Computed values

* CH$_{3}$OH(ads) → CH$_{2}$OH(ads) + H(ads) on Ir(111) at a Cl precoverage of 7.8 nm⁻², A = 1.03 nm²: harmonic transition-state theory on optB88-vdW//rev-vdW-DF2 (remark: the same calculation in rev-vdW-DF2 missed its lab check on clean surfaces' barriers; the layer rearranges into a higher form than its reference, and a lower one may exist; the barrier may be too high, as the path starts above the reactants' lowest state; the search may have missed a lower arrangement of the layer) base-10 logarithm of the forward reaction rate constant in s⁻¹ at 200 °C 2.2, base-10 logarithm of the forward reaction rate constant in s⁻¹ at 300 °C 4.2, base-10 logarithm of the forward reaction rate constant in s⁻¹ at 400 °C 5.5, log10 k$_{b}$ (s⁻¹ per site, unit coverages) at 300 °C 9.0
* Si(001) with an overlayer of HfSiO$_{4}$, O atom (bonded to 2 Si at 1.65 Å with an angle of 143°; 1.7 Å from the defect's centre; at the interface) at a Si dangling bond (backed by two Si and one O) (charge 0; spin moment 1 μB; 0.6 Å into the Si from the interface) in a stack: HSE06 ΔSCF (remark: atoms' shifts narrowly missed their lab check; one small model of the interface; the mean of any spin-split line) O 1s core-level shift relative to the same atom in the defect-free structure -0.09 eV
* β-Si$_{3}$N$_{4}$(0001) with a mixed termination of 6.0 NH$_{2}$ nm⁻² and 6.0 NH nm⁻², etch step (*N)SiF3 + SF4(g) → *N(SF3) + SiF4(g) (SF4 breaking the last Si-N back bond; once the site has reacted with 2 HF; the site also has a dative bond), in-plane cell area of 1.50 nm²: r²SCAN+rVV10 (remark: other bonds change too; the reference surface relaxed to a lower form) calculated band gap E$_{g}$ of the thin slab after reaction (surface states included, any gas-phase product removed) 2.36 eV
* B-ditantalum pentoxide, Pd$_\text{Ta}$: r2SCAN (remark: the spin is unsure) number of singly occupied orbitals in the -5 charge state 0.0
* titanium trialuminide (I4/mmm), V impurity, Δμ$_{i}$ ≤ 0 and vacancy E$_{f}$ ≥ 0 as the only bounds on the rich limits, no limits from other compounds: PBEsol on r²SCAN geometries (remark: the same calculation in r2SCAN missed its lab check; this route is in doubt) equilibrium activation energy for diffusion by the Al vacancy mechanism, relative to its most stable site (Ti-rich limit) 2.95 eV, activation energy for Al-vacancy-mediated diffusion at equilibrium under Al-rich conditions, referenced to the most stable site 5.45 eV
* In-Ga-Zn oxide (amorphous, 3:1:1 metal atomic ratio), O atom (bonded to 3 In and 1 Zn; 3.16 Å from the defect) at interstitial H (charge -1; as H on metal; nearest metals Zn at 1.6 Å, In at 2.3 Å, In at 2.6 Å, Zn at 3.7 Å and Ga at 3.7 Å): r2SCAN (remark: such values missed their lab check; a learned potential made the glass; usually not the lowest form at this charge; includes a lasting rearrangement of the glass) NQCC C_Q for ¹⁷O 0.94 MHz, EFG tensor asymmetry 0.67
* reaction ZrCpCl* → ZrCl* + (Cp)* on Al-terminated D023-ZrAl3(110): RPBE//rev-vdW-DF2 (remark: a much lower path may exist; DFT didn't follow the whole path) activation energy from the adsorbed reactant 1.55 eV
* polar orthorhombic (Pca21) ZrO2 with La on 6.25% of the cation sites and compensating vacancies on 1.56% of the O sites, (111) film at -2% biaxial strain, one quasi-random Zr30La2O63 cell, uniform polarization reversal with oxygen crossing the cation planes, through Pbcm: LDA (remark: the same calculation in r2SCAN+rVV10 missed its lab check; real films switch at far lower fields) intrinsic switching field from the maximum slope of the energy path, forward 13.3 MV/cm, ideal coercive field from the steepest point of the switching energy profile, backward 13.2 MV/cm